Computed values

the second intermediate in the aqueous cleavage of the Si-O bond of SiF3-OSiF3 (a cluster model of SiO2) by H3PO4, 3 further explicit waters, etchant at 1 mol/L, associative path; at this point: adduct
functional: B3LYP-D4/C-PCM
Si–O distance to the leaving group: 1.724 angstrom

fourth intermediate in the aqueous cleavage of the Si-O bond of SiF3-OSi(NH2)3 (a cluster model of silicon oxynitride) by H3PO4, 3 further explicit waters, etchant at 1 mol/L, associative path; at this point: adduct
functional: B3LYP-D4/C-PCM
Si–O distance to the leaving group: 1.968 angstrom

first intermediate in the aqueous cleavage of the Si-O bond of Si(NH2)(OH)2-OSiH3 (a cluster model of silicon oxynitride) by HF2⁻ with NH4⁺, 3 further explicit waters, etchant at 1 mol/L, its parts already together, associative path; at this point: adduct
functional: B3LYP-D4/C-PCM
Si–O distance to the leaving group: 1.659 angstrom
d(Si–F) of the new bond: 1.718 angstrom
angle between the newly formed bond and the leaving-group bond: 93 deg

entrance-channel complex of the gas-phase SiH2(OCH3)2 + AlH3 → SiH3OCH3 + AlH2(CH3O) exchange reaction, S = 0
functional: ωB97X-D3(BJ)
scissile Si–O bond distance: 1.70 angstrom
MBO of the Si–O bond that breaks in the reaction: 0.91
scissile Al–H bond distance: 1.60 angstrom
MBO of the Al–H bond that breaks in the reaction: 0.92
r(Si–H) for the bond made in the reaction: 3.01 angstrom
bond order (Mayer) of the Si–H bond formed on going from reactants to products: 0.04

intermediate in the aqueous cleavage of the Si-O bond of Si(OH)3-OH by OH⁻, 2 further explicit waters, etchant at 1 mol/L, associative path; at this point: adduct
functional: B3LYP-D4/C-PCM
Si–O distance to the leaving group: 1.769 angstrom

gas-phase protolysis SiH(N(CH3)2)(OH)2 + H2O → Si(N(CH3)2)(OH)3 + H2
functional: ωB97X-D3(BJ)
length of the newly formed Si–O bond in the first product: 1.64 angstrom
Mayer bond order of the new Si-O bond in the first product: 1.25
Hirshfeld partial charge on the Si atom of the first product: 0.54 e
newly formed H–H bond length in the second product: 0.76 angstrom
H–H Mayer bond order (newly formed bond, second product): 1.00

the intermediate in the aqueous cleavage of the Si-O bond of SiF-O at a corner of the cube Si8O12, whose other corners bear H (a cluster model of SiO2) by water (helped by H3PO4), 3 further explicit waters, etchant at 1 mol/L, associative path; at this point: adduct
functional: B3LYP-D4/C-PCM
Si–O distance to the leaving group: 1.786 angstrom

first transition state in the aqueous cleavage of the Si-O bond of Si(CH3)(OH)2-OSiH3 (a cluster model of a low-k organosilicate) by acid hydrolysis with H3O⁺, no further explicit waters, etchant at 1 mol/L, associative path; at this point: Si-O forms
functional: B3LYP-D4/C-PCM
Si–O distance to the leaving group: 1.805 angstrom
imaginary frequency magnitude: 78 cm^-1
Si···O distance for the bond being formed: 2.752 angstrom
angle θ between the incipient bond and the bond to the leaving group (LG): 168 deg

second transition state in the aqueous cleavage of the Si-O bond of Si(OH)3-OB(OH)3⁻ (a cluster model of borosilicate glass) by H3PO4 with H3O⁺, 3 further explicit waters, etchant at 1 mol/L, its parts already together, associative path; at this point: H transfer
functional: B3LYP-D4/C-PCM
Si–O distance to the leaving group: 1.715 angstrom
imaginary frequency magnitude: 776 cm^-1

first intermediate in the aqueous cleavage of the Si-O bond of Si(OH)3-OSi(CH3)3 (a cluster model of a silylated oxide or low-k film) by H3PO4, 3 further explicit waters, etchant at 1 mol/L, associative path; at this point: adduct
functional: B3LYP-D4/C-PCM
Si–O distance to the leaving group: 1.642 angstrom

the third transition state in the aqueous cleavage of the Si-O bond of SiF3-OH by water (helped by H3PO4), 3 further explicit waters, etchant at 1 mol/L, associative path; at this point: H transfer
functional: B3LYP-D4/C-PCM
remark: a structure keeps a stray imaginary mode
Si–O distance to the leaving group: 1.718 angstrom
imaginary frequency magnitude: 233 cm^-1

second transition state in the aqueous cleavage of the Si-O bond of Si(CH3)2F-OSiH3 (a cluster model of a low-k organosilicate) by water, 3 further explicit waters, in pure water, associative path; at this point: H transfer
functional: B3LYP-D4/C-PCM
Si–O distance to the leaving group: 1.805 angstrom
imaginary frequency magnitude: 371 cm^-1

second transition state in the aqueous cleavage of the Si-O bond of SiF3-OZr(OH)3 (a cluster model of a silicate of Zr) by H3PO4, 3 further explicit waters, etchant at 1 mol/L, associative path; at this point: 2 H transfers
functional: B3LYP-D4/C-PCM
Si–O distance to the leaving group: 1.669 angstrom
imaginary frequency magnitude: 706 cm^-1

third intermediate in the aqueous cleavage of the Si-O bond of SiF3-OAl(OH)2(H2O) (a cluster model of a silicate of Al) by HF2⁻, 3 further explicit waters, etchant at 1 mol/L, associative path; at this point: adduct
functional: B3LYP-D4/C-PCM
Si–O distance to the leaving group: 1.827 angstrom

second intermediate in the aqueous cleavage of the Si-O bond of SiF3-OHf(OH)3 (a cluster model of a silicate of Hf) by H3PO4, 3 further explicit waters, etchant at 1 mol/L, associative path; at this point: adduct
functional: B3LYP-D4/C-PCM
Si–O distance to the leaving group: 1.786 angstrom

second intermediate in the aqueous cleavage of the Si-O bond of Si-OH at a corner of the cage Si4O6, whose other corners bear H (a cluster model of SiO2) by OH⁻, 3 further explicit waters, etchant at 1 mol/L, associative path; at this point: adduct
functional: B3LYP-D4/C-PCM
Si–O distance to the leaving group: 2.241 angstrom

first intermediate in the aqueous cleavage of the Si-O bond of Si(CH2CH2CF3)(OH)2-OSiH3 (a cluster model of a low-k film or a silane's monolayer) by HF with H3O⁺, 3 further explicit waters, etchant at 1 mol/L, its parts already together, associative path; at this point: adduct
functional: B3LYP-D4/C-PCM
Si–O distance to the leaving group: 1.650 angstrom
d(Si–F) of the new bond: 1.709 angstrom
angle between the newly formed bond and the leaving-group bond: 94 deg

third transition state in the aqueous cleavage of the Si-O bond of SiF3-OSn(OH)3 (a cluster model of a silicate of Sn) by HF2⁻, 3 further explicit waters, etchant at 1 mol/L, associative path; at this point: Si-O forms and H transfer
functional: B3LYP-D4/C-PCM
Si–O distance to the leaving group: 1.716 angstrom
imaginary frequency magnitude: 90 cm^-1
Si···O distance for the bond being formed: 2.932 angstrom
angle θ between the incipient bond and the bond to the leaving group (LG): 71 deg

first saddle point along the Si–O bond-breaking path for Si(OH)3-OSi(OH)2F (SiO2 cluster model) + HF + H3O⁺ in water, 3 further explicit waters, etchant at 1 mol/L, its parts already together, associative path; at this point: Si-F forms and 2 H transfers
functional: B3LYP-D4/C-PCM
Si–O distance to the leaving group: 1.629 angstrom
imaginary frequency magnitude: 221 cm^-1
Si···F distance for the bond being formed: 2.190 angstrom
angle θ between the incipient bond and the bond to the leaving group (LG): 83 deg

first intermediate in the aqueous cleavage of the Si-O bond of Si(NH2)(OH)2-OSiH3 (a cluster model of silicon oxynitride) by H2F3⁻, 3 further explicit waters, etchant at 1 mol/L, associative path; at this point: adduct
functional: B3LYP-D4/C-PCM
Si–O distance to the leaving group: 1.667 angstrom
d(Si–F) of the new bond: 1.715 angstrom
angle between the newly formed bond and the leaving-group bond: 92 deg

second transition state in the aqueous cleavage of the Si-O bond of Si-OH at a corner of the cage Si4O6, whose other corners bear H (a cluster model of SiO2) by HF2⁻, 3 further explicit waters, etchant at 1 mol/L, associative path; at this point: Si-F forms and 3 H transfers
functional: B3LYP-D4/C-PCM
Si–O distance to the leaving group: 1.725 angstrom
imaginary frequency magnitude: 165 cm^-1
Si···F distance for the bond being formed: 2.188 angstrom
angle θ between the incipient bond and the bond to the leaving group (LG): 85 deg

the second transition state in the aqueous cleavage of the Si-O bond of SiF-O at a corner of the prism Si6O9, on the edge between its two triangles, whose other corners bear H (a cluster model of SiO2) by water, 3 further explicit waters, in pure water, associative path; at this point: H transfer
functional: B3LYP-D4/C-PCM
Si–O distance to the leaving group: 1.655 angstrom
imaginary frequency magnitude: 74 cm^-1

fourth transition state in the aqueous cleavage of the Si-O bond of Si(OH)3-OSi(CH3)3 (a cluster model of a silylated oxide or low-k film) by H3PO4, 3 further explicit waters, etchant at 1 mol/L, associative path; at this point: H transfer
functional: B3LYP-D4/C-PCM
Si–O distance to the leaving group: 1.883 angstrom
imaginary frequency magnitude: 358 cm^-1

Si(OH)3–OC(O)CH3 in an aqueous environment, unreacted, with the bond to be attacked shown as a dash
functional: B3LYP-D4/C-PCM
Si–O distance to the leaving group: 1.675 angstrom